Calculations on Al-site Bi in Al6Ge5 in R-3c, #167 (Bi doping level: 8.33%) with r2SCAN yield a lattice constant c of 11.76 Å, a mean distance from the doped site to its 5 nearest neighbours of 2.909 Å and a change in volume per atom of 3.873 %.
With r2SCAN, we obtain for substitutional Ni on the Cu site (Ni_Cu) (site 2 of 3) in AgCu in R3̄m (20% Ni) (remark: doubtful: two programs disagree under PBEsol) a lattice constant c of 65.66 Å.
Calculations on substitutional Zn on the Sn site (Zn_Sn) (4-fold site) in ordered LaPd₂Sn₁.₅Ge₀.₅ in C222 (1 in 9) with r2SCAN yield a lattice constant c of 10.44 Å, a mean distance from the doped site to its 4 nearest neighbours of 2.505 Å and a change in volume per atom of -1.389 %.
Calculations on YbOs2 in P63/mmc with r2SCAN (remark: doubtful) yield a lattice constant c of 8.691 Å. As measured, it has a = 5.268, c = 8.69 Å (MgZn2 type (C14)).
Calculations on Fe substituting for Ta (site 2 of 2) in SrTa4O11 in P6322 (1 in 8) with HSE06 yield a lattice constant c of 12.21 Å, a mean distance from the doped site to its 6 nearest neighbours of 1.908 Å and a change in volume per atom of -2.113 %.
Calculations on substitutional Pb on the Na site (Pb_Na) in As₂Au₃KNa₂ in R3̄m (1 in 8) with r2SCAN (remark: doubtful) yield a lattice constant c of 19.61 Å.
With r2SCAN, we obtain for Cl₄CuIn in I4̄ a lattice constant c of 10.84 Å.
With r2SCAN, we obtain for substitutional Ni on the Zn site (Ni_Zn) (site 3 of 3) in AlAu₃Y₂Zn₄ in P4̄m2 (1 in 16) a lattice constant c of 11.85 Å, a mean distance from the doped site to its 5 nearest neighbours of 2.535 Å and a change in volume per atom of -0.616 %.
With PBEsol, we obtain for substitutional Te on the Al site (Te_Al) in Al₂NiO₄ in I4₁/amd (1 in 8) a lattice constant c of 8.145 Å, a mean distance from the doped site to its 6 nearest neighbours of 2.174 Å and a change in volume per atom of 5.118 %.
With r2SCAN, we obtain for Bi substituting for Ti in D019 Ti3In in P63/mmc (1 in 18) a lattice constant c of 4.811 Å, a mean distance from the doped site to its 12 nearest neighbours of 3.018 Å and a change in volume per atom of 2.250 %.
With r2SCAN, we obtain for Pb₂SSnTe₂ in P3m1 (remark: doubtful: the cell may not be fully relaxed) a lattice constant c of 10.90 Å.
Calculations on substitutional P on the Te site (P_Te) (next to 3 Pd) in HfPdTe₄ in P3̄m1 (1 in 16) with r2SCAN+rVV10 (remark: doubtful) yield a lattice constant c of 12.13 Å.
Calculations on substitutional Sr on the Ba site (Sr_Ba) in Au₂BaO₂ in Fddd (1 in 6) with r2SCAN (remark: doubtful) yield a lattice constant c of 10.55 Å.
Calculations on GaTiZnZr in F222 with PBEsol yield a lattice constant c of 7.716 Å, a density of 6.909 g/cm³, a mean distance to the nearest neighbour of 2.827 Å and a mean distance from Ga to its 12 nearest neighbours of 2.859 Å.
With r2SCAN, we obtain for substitutional Au on the Sn site (Au_Sn) in O₄Sn₂Ti in P4₂/mbc (1 in 8) a lattice constant c of 5.948 Å, a mean distance from the doped site to its 3 nearest neighbours of 2.531 Å and a change in volume per atom of -2.633 %.
With r2SCAN+D3(BJ), we obtain for substitutional Al on the Pt site (Al_Pt) in PtSe₄Sn in P3̄m1 (25% Al) (remark: doubtful) a lattice constant c of 22.82 Å.